Formula	Symmetry	Case	Functional	Remark	Result
AuLi₂Zn	#216	-	DFT-r2SCAN	-	electrical resistivity at 300 K 10 micro-ohm cm
MnPt₂	#71	-	DFT-r2SCAN	not the ground state; without LO-TO splitting	ω_max(Γ) 211 cm^-1
zinc silicon nitride	#166	+0.8% uniaxial strain along [0001]	DFT-PBEsol	-	lowest zone-center optical phonon frequency (negative if imaginary) 83.47 cm^-1; direction-averaged lattice contribution to the thermal conductivity at 300 K 11.81 W m-1 K-1; lattice thermal conductivity perpendicular to the c axis at 300 K 15.37 W m-1 K-1; isotropic average of the lattice thermal conductivity tensor at 300 K in the absence of isotopic disorder 12.04 W m-1 K-1
Fr₂H₆KRb₃	#8	-	DFT-r2SCAN	-	hole conductivity effective mass (directional harmonic mean) 0.816 m_0; frequency of the highest optical mode at Γ in the computed cell 741.9 cm^-1; ΔH_mix relative to FrK₂H₃ (P3̄m1) and FrRb₂H₃ (P3̄m1) 1.609 meV atom⁻¹
AsLa₂Te	#123	-	DFT (LDA)	-	average DOS within approximately ±0.2 eV of the Fermi level 0.348 states/eV per atom; average vF 7.634 10⁵ m/s
AlAs₂B₃P₂	#156	+2% biaxial strain in the (0001) plane, other dimensions held	GFN1-xTB (tight binding)	-	average DOS within approximately ±0.2 eV of the Fermi level 0.020 states/eV per atom; strain energy 9.993 meV atom⁻¹; half-trace of the in-plane stress tensor (compression negative) 5.273 GPa
O₂Sc₂Se	#164	-3% uniaxial strain along [0001], other dimensions held	DFT-r2SCAN	without LO-TO splitting	ω_max(Γ) 530 cm^-1
Cu₆MoS₄Se₄Sn	#44	-	PET-MAD-S 1.6 (machine-learned potential)	-	lowest zone-center optical phonon frequency (negative if imaginary) 53.75 cm^-1